Simulation summary

## w-AlN, C_{N}-H_{i} complex, charge -1, spin 1/2, about Cs symmetry, nucleus: Al with 3 N at 1.90 to 1.92 Å and 1 C at 1.92 Å, 3.64 Å from the atom with the most spin
r2SCAN on HSE06 geometries results
remark: this charge is never the stable one; the isotropic part lacks core polarization
isotropic ²⁷Al hyperfine coupling a: 174 MHz
axial ²⁷Al hyperfine coupling b (A∥ = a + 2b): 12.1 MHz

## corundum (Al2O3), Fe_{Al}, charge -1, spin 2, about C1 symmetry, nucleus: Al with 6 O at 1.86 to 1.98 Å, 3.43 Å from the atom with the most spin
DD-PBE0 on HSE06 geometries results
remark: the isotropic part lacks core polarization
isotropic ²⁷Al hyperfine coupling a: 1.73 MHz
axial ²⁷Al hyperfine coupling b (A∥ = a + 2b): 0.59 MHz